Calculated properties

| Formula | Space group | Case | Functional | Theoretical direct band gap [eV] |
|---|---|---|---|---|
| (10-10)-oriented IrNaS2 surface | P-3m1 | 12.6 Å film | SCAN | 0.703 |
| (010)-oriented Cd2Hg3S3Se2 surface | Imm2 | 8.5 Å film | HISS | 1.937 |
| (11-20)-oriented HgMg2S4Zn surface | P3m1 | 8.0 Å film | PBEsol+D3(BJ) | 2.334 |
| (11-20)-oriented KSbZn surface | P63/mmc | 4.5 Å film | hybrid DFT (HSE06) | 1.946 |
| (010)-oriented Be2MgS3 surface | Cc | 16.4 Å film | PBEsol+D3(BJ) | 3.140 |
| (100)-oriented AgLaOSe surface | P4/nmm | 4.1 Å film | HISS | 2.329 |
| (010)-oriented Cs2NaO4V surface | P21/m | 9.2 Å film | DFT (r2SCAN) | 3.995 |
| (11-20)-oriented BaBrPSr surface | R3m | 4.5 Å film | MS0 | 1.719 |